DFT results

GeSi2N4 in P21/m, O substituting for N (site 4 of 4), 1 in 16 by GGA-PBE (remark: doubtful: it includes the strain energy of another functional's geometry) -> substitution energy 0.5 eV
Al2InN3 (10-10) in P-3m1, 7.9 Å thick film by GGA-PBE -> mean distance to the nearest neighbour 1.942 Å, distance between the film's outermost nuclei 6.902 Å, shortest distance between two atoms 1.849 Å
ruthenium in Fm-3m, neutral Ru self-interstitial, 27-atom supercell, referenced to the pure elements by GFN1-xTB (tight binding) -> formation energy 6.7 eV
HfZr2Se6 in P-31m, 2D form, 1 layer thick by PBE+D3(BJ) -> formation energy -1.2 eV per atom
indium antimonide, (110)-oriented film, thickness ≈ 9 Å by GGA-PBEsol -> ionization energy 4.6 eV
orthorhombic germanium selenide, 2D form, 1 layer thick by DFT-LDA (remark: doubtful) -> cleavage energy 0.4 J/m²
LaRu3B2 in P6/mmm by GGA-PBEsol -> density of states within about 0.4 eV of the Fermi level 0.752 states/eV per atom, shear modulus (Hill average) 104.3 GPa, Young's modulus (Hill average) 271.7 GPa, elastic constant C11 375.8 GPa, elastic constant C12 174.4 GPa, elastic constant C13 149.3 GPa
Ru7Ir3 in P3m1 by MACE-MPA-0 (machine-learned potential) -> shear modulus (Hill average) 211.8 GPa, Young's modulus (Hill average) 535.7 GPa, elastic constant C11 716.3 GPa, elastic constant C12 240.1 GPa, elastic constant C13 218.9 GPa, elastic constant C33 631.2 GPa
Ba8Bi2AsP in Amm2 by MACE-MPA-0 (machine-learned potential) -> formation energy -0.8 eV per atom
ordered GaP0.5As0.5 (100) in P-4m2, 17.7 Å thick film by GGA-PBEsol -> mean distance to the nearest neighbour 2.381 Å, distance between the film's outermost nuclei 16.32 Å, shortest distance between two atoms 2.325 Å
In4Ga2TeSe5 in Cm by PET-OMat-S+D3(BJ) (machine-learned potential) -> formation energy -0.4 eV per atom
Hf3S5Te, 2D form by GGA-PBE -> electron affinity 4.9 eV
cubic cesium zirconium iodide (111), 20.0 Å thick film by SCAN (remark: doubtful: it includes the strain energy of another functional's geometry) -> surface energy 0.1 J/m²
AuCu3-type YSn3 in Pm-3m, Hf substituting for Y, 12.5% Hf by r²SCAN -> density of states within about 0.4 eV of the Fermi level 0.483 states/eV per atom
FeCoB (010) in Pbcm, 7.5 Å thick film by GGA-PBE -> density of states within about 0.2 eV of the Fermi level 0.945 states/eV per atom, spin polarisation near the Fermi level -50.01 %, largest spin moment on one atom 2.624 μB
A-type cerium(III) oxide (0001), 17.8 Å thick film by SevenNet-l3i5 (machine-learned potential) -> surface energy 0.7 J/m²
TiCrSe2 in P-3m1 by DFT-LDA (remark: doubtful: it includes the strain energy of another functional's geometry) -> formation energy -0.7 eV per atom
IrCo2Ni in Pmmm by r²SCAN (remark: not the ground state) -> magnetic moment 1.4 μB per atom
HfMoAs4 in Cm by GGA-PBEsol -> shear modulus (Hill average) 86.57 GPa, Young's modulus (Hill average) 213.0 GPa, Poisson's ratio (Hill average) 0.230, longitudinal speed of sound in a polycrystal 5.279 km/s, transverse speed of sound in a polycrystal 3.125 km/s, elastic Debye temperature 393.8 K
RhCo in P63/mmc by GGA-PBEsol -> density of states within about 0.2 eV of the Fermi level 1.411 states/eV per atom, mean Fermi velocity 2.980 10⁵ m/s, spin polarisation near the Fermi level -24.67 %, largest spin moment on one atom 1.802 μB
LiBGeO4 (100) in I-4, 11.3 Å thick film by HSE -> electron affinity 3.1 eV
InGaP2 in Cm by GGA-PBE -> mean distance from Ga to its 4 nearest neighbours 2.397 Å, mean distance from In to its 4 nearest neighbours 2.569 Å
ZrSnSSe3 in Cm, sheet, 1 layer by SevenNet-0+D3(BJ) (machine-learned potential) -> cleavage energy 0.3 J/m²
Mg6ZnS7 in R-3m, neutral S-on-Mg antisite defect (site 3 of 3), 42-atom simulation cell by HSE06+D3(BJ) (remark: doubtful) -> computed widest gap near the Fermi level 1.178 eV